First-principles data

Task: estimate the r2SCAN result for Fe2InB2 (Cmmm) (remark: not the ground state).
Answer: net spin moment 0.59 Bohr magnetons per atom

Task: estimate the HSE06 result for SrCr2C2 (I4/mmm) (+0.5% (001) biaxial strain).
Answer: net spin moment 0.97 Bohr magnetons per atom

Task: estimate the MS0 result for TiVCo2Bi2 (P-4m2) (on the lattice of TiVCo2Sb2).
Answer: net spin moment 0.17 Bohr magnetons per atom

Task: estimate the EV93 result for Re4S5Se3 (P3m1) (on the lattice of W4S5Se3).
Answer: net spin moment 0.21 Bohr magnetons per atom

Task: estimate the r2SCAN+D3(BJ) result for Ti6Al2C (Fm-3m).
Answer: net spin moment 0.25 Bohr magnetons per atom

Q: What does PBEsol give for ZrTi3Pb2O4 (Amm2)?
A: The net spin moment is 0.14 Bohr magnetons per atom.

Q: What does LDA give for Gd3ScO (Pm-3m) (remark: not the ground state)?
A: The net spin moment is 4.27 Bohr magnetons per atom.

Task: estimate the PBEsol result for Ta2CrMn3 (R-3m).
Answer: net spin moment 0.42 Bohr magnetons per atom